At the r2SCAN level, the (112) surface plane of tetragonal La$_{2}$Ni$_{4}$ZnSi$_{3}$ in P$\bar{4}$m2, No. 115 (without spin polarization) shows an E$_{vac}$ − E$_{F}$ of 3.50 eV.

At the r2SCAN level, the (10$\bar{1}$4) surface plane of rhombohedral Hf$_{2}$C in R$\bar{3}$m, No. 166 shows an E$_{vac}$ − E$_{F}$ of 3.72 eV.

According to r2SCAN, the (221) surface plane of cubic NiCu$_{3}$ in Pm$\bar{3}$m, No. 221 (without spin polarization) has an E$_{vac}$ − E$_{F}$ of 4.64 eV.

At the r2SCAN level, the (211) surface plane of CsCl-type LiAg in Pm$\bar{3}$m, No. 221 shows an E$_{vac}$ − E$_{F}$ of 3.22 eV.